First-principles data

Task: estimate the B3PW91 result for In3GaSe3S (R3m).
Answer: calculated smallest direct gap 1.519 eV